Computed values

formula & symmetry & method & remark & result \\
\hline
KAg2CuCl6 & P1 & r²SCAN+U+rVV10 & - & net magnetization 0.046 T; spin polarisation P(E$_{F}$) 5 % \\
Ta4AuC3 & P63/mmc & r2SCAN & - & interband imaginary permittivity ε″ at 3 eV 12; interband imaginary permittivity ε″ at 5 eV 10 \\
YNi2B2 & C2/c & r2SCAN & - & density of states at the Fermi energy 0.44 per eV per atom \\
CuZnSb & F-43m, No. 216 & r2SCAN & - & Sb 5p orbital occupancy per atom 4.1; occupied Sb 5p band center relative to the Fermi level -3.65 eV \\
FeTi$_{2}$(PO$_{4}$)$_{3}$ & R-3c, No. 167 & r²SCAN+U & - & Fe 3d orbital occupancy per atom 6.1; occupied Fe 3d band center relative to the valence band maximum -5.07 eV; Ti 3d orbital occupancy per atom 2.0; occupied Ti 3d band center relative to the valence band maximum -5.19 eV; P 3p orbital occupancy per atom 1.0; occupied P 3p band center relative to the valence band maximum -7.97 eV \\
La$_{2}$RhAuCd$_{4}$ & Amm2, No. 38 & r2SCAN & - & plasma energy ħω_p 3.22 eV; √⟨v_F²⟩ 4.73 ×10⁵ m/s; ρ$_{0}$ × λ 23.9 ×10⁻¹⁶ Ω m²; ħω_p,min 2.15 eV; largest principal plasma frequency 4.15 eV; ρλ along the most favorable axis 14.7 ×10⁻¹⁶ Ω m² \\
Zn$_{2}$PN$_{3}$ & Cmc2$_{1}$, No. 36 & r2SCAN & - & C$_{11}$ 346 GPa; C$_{12}$ 132 GPa; C$_{13}$ 105 GPa; C$_{22}$ 335 GPa; C$_{23}$ 116 GPa; C$_{33}$ 373 GPa \\
C$_{8}$H$_{10}$CdK$_{2}$N$_{2}$ & C2/c, No. 15 & r²SCAN+rVV10 & - & K 3p orbital occupancy per atom 6.0; occupied K 3p band center relative to the valence band maximum -11.40 eV; Cd 4d orbital occupancy per atom 9.9; occupied Cd 4d band center relative to the valence band maximum -6.14 eV; C 2p orbital occupancy per atom 3.1; occupied C 2p band center relative to the valence band maximum -1.76 eV \\
SrMnAsO$_{6}$ & P312, No. 149 & r²SCAN+U & - & interband imaginary permittivity ε″ at 3 eV 0.98; interband imaginary permittivity ε″ at 5 eV 2.5 \\
Ca$_{6}$AuSb$_{2}$ & P-62m, No. 189 & r²SCAN+rVV10 & - & Au 5d orbital occupancy per atom 9.8; occupied Au 5d band center relative to the Fermi level -4.46 eV; Sb 5s orbital occupancy per atom 1.8; occupied Sb 5s band center relative to the Fermi level -9.36 eV; Sb 5p orbital occupancy per atom 5.0; occupied Sb 5p band center relative to the Fermi level -2.53 eV \\
Y5Ge3C & P63/mcm & r2SCAN & - & interband imaginary permittivity ε″ at 3 eV 12; interband imaginary permittivity ε″ at 5 eV 10 \\
Ag$_{3}$RhF$_{6}$ & C2/m, No. 12 & r2SCAN & - & Ag 4d orbital occupancy per atom 9.9; occupied Ag 4d band center relative to the valence band maximum -1.72 eV; Rh 4d orbital occupancy per atom 7.1; occupied Rh 4d band center relative to the valence band maximum -1.95 eV; F 2p orbital occupancy per atom 5.6; occupied F 2p band center relative to the valence band maximum -4.74 eV \\
(H$_{3}$O)Br·3H$_{2}$O & P2$_{1}$, No. 4 & r²SCAN+rVV10 & - & shortest O–H bond length 0.98 angstrom; shortest H–Br bond length 2.18 angstrom \\
HfNb$_{2}$Al & P2$_{1}$/m, No. 11 & r2SCAN & - & interband imaginary permittivity ε″ at 3 eV 15; interband imaginary permittivity ε″ at 5 eV 12 \\
LaZn$_{3}$Si$_{2}$ & C2/m, No. 12 & r2SCAN & metallic, and in good metals electrons carry most of the heat & bulk/shear modulus ratio 2.91; longitudinal wave velocity 4.41 km s⁻¹; transverse wave speed c$_{T}$ 2.14 km s⁻¹; Debye-averaged speed of sound 2.41 km s⁻¹; Θ$_{D}$ 271 K; κ$_{L}$,min 0.69 W/m·K \\
BaAsN & C2/m & r²SCAN+rVV10 & - & density of states at the Fermi energy 0.43 per eV per atom \\